Simulation summary

formula  system  functional  remark  result
amorphous In-Ga-Zn oxide (In:Ga:Zn = 1:3:6)  O atom (bonded to 2 Ga and 1 Zn; 3.27 Å from the defect) at interstitial H (charge +1; as a hydroxyl; nearest metals Zn at 2.4 Å, Zn at 2.4 Å, Zn at 2.6 Å, Ga at 2.8 Å and Zn at 2.8 Å)  HSE06 on r2SCAN geometries  such values missed their lab check; a learned potential made the glass; includes a lasting rearrangement of the glass  ¹⁷O C_Q 5.03 MHz
a-In–Ga–Zn–O with cation ratio In:Ga:Zn = 1:4:1  O atom (bonded to 1 In, 2 Ga and 1 Zn at 1.85 to 2.22 Å), defect-free, melt-quenched sample 5  r2SCAN with semicore states  such values missed their lab check; a learned potential made the glass  ¹⁷O C_Q 3.35 MHz
a-In–Ga–Zn–O with cation ratio In:Ga:Zn = 3:2:1  O atom (bonded to 3 In and 1 Ga at 2.11 to 2.22 Å), defect-free, melt-quenched sample 3  LAK on r2SCAN geometries  such values missed their lab check; a learned potential made the glass  ¹⁷O C_Q 2.01 MHz
amorphous In-Ga oxide (In:Ga = 3:1)  O atom (bonded to 4 In; 3.18 Å from the defect) at an O vacancy holding one H (charge +1; as H on metal; the missing O was bonded to 3 In; nearest metals In at 2.2 Å, In at 2.5 Å, In at 2.6 Å, In at 2.8 Å and Ga at 3.0 Å)  LAK on r2SCAN geometries  such values missed their lab check; a learned potential made the glass  ¹⁷O C_Q 3.78 MHz
amorphous indium-gallium oxide (1:1 In:Ga)  O atom (bonded to 1 In and 2 Ga; 2.70 Å from the defect) at an O vacancy holding one H (charge -1; as H on metal; the missing O was bonded to 1 In and 2 Ga; nearest metals Ga at 2.0 Å, Ga at 2.2 Å, In at 2.3 Å, In at 2.8 Å and In at 3.5 Å)  HSE06 on r2SCAN geometries  such values missed their lab check; a learned potential made the glass; metals trap two of the electrons, and in HSE06 such forms are almost never as stable as charge +1; includes a lasting rearrangement of the glass  ¹⁷O C_Q 5.84 MHz
In2O3 in the amorphous phase  O atom (bonded to 4 In; 3.59 Å from the defect) at an O vacancy holding one H (charge +1; as H on metal; the missing O was bonded to 4 In; nearest metals In at 2.0 Å, In at 2.1 Å, In at 2.2 Å, In at 2.9 Å and In at 3.5 Å)  HSE06 on r2SCAN geometries  such values missed their lab check; a learned potential made the glass  ¹⁷O C_Q 4.85 MHz
a-In–Ga–Zn–O with cation ratio In:Ga:Zn = 5:1:3  O atom (bonded to 1 In, 1 Ga and 1 Zn; to 2 In, 1 Ga and 1 Zn without the defect; 2.83 Å from the defect) at interstitial H (charge -1; as a hydroxyl; nearest metals Zn at 2.3 Å, In at 2.6 Å, Ga at 2.8 Å, In at 2.9 Å and Zn at 3.0 Å)  r2SCAN meta-GGA  such values missed their lab check; a learned potential made the glass; it may ionize in a larger cell; metals trap two of the electrons, and in HSE06 such forms are almost never as stable as charge +1  ¹⁷O C_Q 5.25 MHz; quadrupole asymmetry parameter η 0.07
a-In–Ga–Zn–O with cation ratio In:Ga:Zn = 4:1:1  O atom (bonded to 2 In and 1 Ga; 3.94 Å from the defect) at an O vacancy (charge +2; the missing O was bonded to 4 In; nearest metals In at 2.2 Å, In at 2.4 Å, In at 2.5 Å, In at 2.7 Å and In at 3.6 Å)  HSE06 on r2SCAN geometries  such values missed their lab check; a learned potential made the glass  ¹⁷O C_Q 6.03 MHz
amorphous indium-gallium oxide (1:5 In:Ga)  O atom (bonded to 3 Ga at 1.86 to 2.20 Å), defect-free, melt-quenched sample 8  LAK on r2SCAN geometries  such values missed their lab check; a learned potential made the glass  ¹⁷O C_Q 3.15 MHz
amorphous gallium-zinc oxide (2:1 Ga:Zn)  O atom (bonded to 3 Ga; 2.53 Å from the defect) at interstitial H (charge -1; as a hydroxyl; nearest metals Ga at 2.4 Å, Ga at 2.4 Å, Ga at 2.6 Å, Ga at 2.9 Å and Ga at 3.0 Å)  LAK on r2SCAN geometries  such values missed their lab check; a learned potential made the glass; metals trap two of the electrons; includes a lasting rearrangement of the glass  ¹⁷O C_Q 5.41 MHz
amorphous In-Zn oxide (In:Zn = 2:1)  O atom (bonded to 4 In; 3.02 Å from the defect) at an O vacancy holding one H (charge +1; as H on metal; the missing O was bonded to 4 In and 1 Zn; nearest metals Zn at 2.1 Å, In at 2.3 Å, In at 2.3 Å, In at 2.5 Å and In at 2.7 Å)  LAK on r2SCAN geometries  such values missed their lab check; a learned potential made the glass  ¹⁷O C_Q 2.88 MHz
a-In–Ga–Zn–O with cation ratio In:Ga:Zn = 2:1:3  O atom (bonded to 1 In and 3 Zn; 3.21 Å from the defect) at an O vacancy holding one H (charge +1; as H on metal; the missing O was bonded to 2 In and 2 Zn; nearest metals Zn at 2.0 Å, In at 2.1 Å, In at 2.4 Å, Zn at 2.5 Å and Zn at 3.5 Å)  HSE06 on r2SCAN geometries  such values missed their lab check; a learned potential made the glass  ¹⁷O C_Q 1.98 MHz
amorphous gallium-zinc oxide (1:2 Ga:Zn)  O atom (bonded to 4 Zn; 3.68 Å from the defect) at an O vacancy (charge +2; the missing O was bonded to 1 Ga and 3 Zn; nearest metals Ga at 1.8 Å, Zn at 2.2 Å, Zn at 2.3 Å, Zn at 2.3 Å and Zn at 3.1 Å)  HSE06 on r2SCAN geometries  such values missed their lab check; a learned potential made the glass  ¹⁷O C_Q -2.35 MHz
amorphous indium-zinc oxide (1:5 In:Zn)  O atom (bonded to 2 In and 2 Zn; 3.61 Å from the defect) at an O vacancy holding one H (charge -1; as H on metal; the missing O was bonded to 2 In and 1 Zn; nearest metals In at 1.7 Å, Zn at 1.8 Å, In at 2.6 Å, Zn at 2.8 Å and In at 3.0 Å)  r2SCAN meta-GGA  such values missed their lab check; a learned potential made the glass; it may ionize in a larger cell; metals trap two of the electrons, and in HSE06 such forms are almost never as stable as charge +1; the sign means little, as η is near 1  ¹⁷O C_Q -3.39 MHz; quadrupole asymmetry parameter η 0.95
amorphous In-Zn oxide (In:Zn = 1:3)  O atom (bonded to 4 In; 2.74 Å from the defect) at an O vacancy (charge +2; the missing O was bonded to 2 In and 2 Zn; nearest metals Zn at 2.1 Å, Zn at 2.5 Å, In at 2.5 Å, Zn at 2.9 Å and In at 2.9 Å)  LAK on r2SCAN geometries  such values missed their lab check; a learned potential made the glass; includes a lasting rearrangement of the glass  ¹⁷O C_Q 2.00 MHz
a-In–Ga–Zn–O with cation ratio In:Ga:Zn = 1:2:1  O atom (bonded to 2 Ga and 1 Zn at 1.83 to 1.95 Å), defect-free, melt-quenched sample 5  r2SCAN with semicore states  such values missed their lab check; a learned potential made the glass  ¹⁷O C_Q 4.68 MHz
amorphous indium-zinc oxide (5:1 In:Zn)  O atom (bonded to 3 In and 1 Zn; 3.01 Å from the defect) at an O vacancy holding two H (charge 0; as two H on metals; the missing O was bonded to 3 In; nearest metals In at 1.8 Å, In at 2.3 Å, In at 2.4 Å, In at 3.1 Å and In at 3.3 Å)  LAK on r2SCAN geometries  such values missed their lab check; a learned potential made the glass; the sign means little, as η is near 1  ¹⁷O C_Q -3.12 MHz
amorphous indium-gallium oxide (2:1 In:Ga)  O atom (bonded to 3 In and 1 Ga; 3.09 Å from the defect) (the higher in coupling of 2 such) at an O vacancy holding one H (charge +1; as H on metal; the missing O was bonded to 2 In and 1 Ga; nearest metals Ga at 1.9 Å, In at 2.1 Å, In at 2.7 Å, In at 3.3 Å and In at 3.5 Å)  HSE06 on r2SCAN geometries  such values missed their lab check; a learned potential made the glass  ¹⁷O C_Q 2.68 MHz
amorphous In-Zn oxide (In:Zn = 1:2)  O atom (bonded to 2 In and 2 Zn; 3.71 Å from the defect) at an O vacancy holding two H (charge +2; as one H on metal and a hydroxyl; the missing O was bonded to 2 In and 2 Zn; nearest metals Zn at 1.9 Å, In at 2.4 Å, Zn at 2.7 Å, In at 2.7 Å and Zn at 3.1 Å)  HSE06 on r2SCAN geometries  such values missed their lab check; a learned potential made the glass  ¹⁷O C_Q 2.99 MHz
amorphous indium-gallium oxide (1:2 In:Ga)  O atom (bonded to 3 Ga; 3.03 Å from the defect) at an O vacancy (charge 0; the missing O was bonded to 2 In and 2 Ga; nearest metals Ga at 1.5 Å, In at 1.8 Å, In at 2.2 Å, Ga at 2.5 Å and Ga at 3.7 Å)  LAK on r2SCAN geometries  such values missed their lab check; a learned potential made the glass  ¹⁷O C_Q 3.85 MHz
a-In–Ga–Zn–O with cation ratio In:Ga:Zn = 2:1:2  O atom (bonded to 2 Ga and 1 Zn; 3.00 Å from the defect) at an O vacancy (charge +2; the missing O was bonded to 2 In, 1 Ga and 1 Zn; nearest metals Zn at 2.0 Å, Ga at 2.5 Å, In at 2.6 Å, In at 2.7 Å and Ga at 2.8 Å)  r2SCAN meta-GGA  such values missed their lab check; a learned potential made the glass  ¹⁷O C_Q 5.44 MHz; quadrupole asymmetry parameter η 0.29
a-In–Ga–Zn–O with cation ratio In:Ga:Zn = 2:1:1  O atom (bonded to 3 In and 1 Zn; 3.25 Å from the defect) at an O vacancy (charge 0; the missing O was bonded to 2 In, 1 Ga and 1 Zn; nearest metals Ga at 2.2 Å, Zn at 2.2 Å, In at 2.3 Å, In at 2.6 Å and In at 3.0 Å)  r2SCAN meta-GGA  such values missed their lab check; a learned potential made the glass; includes a lasting rearrangement of the glass  ¹⁷O C_Q 1.81 MHz; quadrupole asymmetry parameter η 0.43
amorphous gallium-zinc oxide (5:1 Ga:Zn)  O atom (bonded to 3 Ga; 2.41 Å from the defect) at an O vacancy holding one H (charge -1; as H on metal; the missing O was bonded to 3 Ga; nearest metals Ga at 1.5 Å, Ga at 1.5 Å, Ga at 1.8 Å, Ga at 3.3 Å and Ga at 3.5 Å)  r2SCAN meta-GGA  such values missed their lab check; a learned potential made the glass; metals trap two of the electrons  ¹⁷O C_Q 6.23 MHz; quadrupole asymmetry parameter η 0.15
a-In–Ga–Zn–O with cation ratio In:Ga:Zn = 1:3:2  O atom (bonded to 2 Ga and 1 Zn; 2.84 Å from the defect) at an O vacancy with one H 3.8 Å away (charge -1; as H on metal; the missing O was bonded to 3 Ga; the metals nearest to the vacant site are Ga at 1.4 Å, In at 2.1 Å, Zn at 2.4 Å, Ga at 3.3 Å and Ga at 3.4 Å)  LAK on r2SCAN geometries  such values missed their lab check; a learned potential made the glass; metals trap two of the electrons, and in HSE06 such forms are almost never as stable as charge +1  ¹⁷O C_Q 4.91 MHz
a-In–Ga–Zn–O with cation ratio In:Ga:Zn = 3:1:1  O atom (bonded to 3 In at 2.03 to 2.13 Å), defect-free, melt-quenched sample 8  r2SCAN with semicore states  such values missed their lab check; a learned potential made the glass  ¹⁷O C_Q 5.84 MHz
amorphous gallium-zinc oxide (1:1 Ga:Zn)  O atom (bonded to 1 Ga and 2 Zn; 3.78 Å from the defect) at interstitial H (charge +1; as a hydroxyl; nearest metals Zn at 2.2 Å, Zn at 2.5 Å, Ga at 2.7 Å, Zn at 2.7 Å and Ga at 2.8 Å)  LAK on r2SCAN geometries  such values missed their lab check; a learned potential made the glass; includes a lasting rearrangement of the glass; the sign means little, as η is near 1  ¹⁷O C_Q -4.58 MHz
amorphous phase of InGaZnO4 (3 K/ps quench)  O atom (bonded to 2 In, 1 Ga and 1 Zn; to 2 In and 1 Ga without the defect; 2.99 Å from the defect) at an O vacancy holding two H (charge 0; as two H on metals; the missing O was bonded to 2 In and 2 Zn; nearest metals In at 2.0 Å, Zn at 2.0 Å, Zn at 2.2 Å, In at 2.7 Å and Ga at 3.3 Å)  r2SCAN meta-GGA  such values missed their lab check; a learned potential made the glass  ¹⁷O C_Q -2.58 MHz; quadrupole asymmetry parameter η 0.47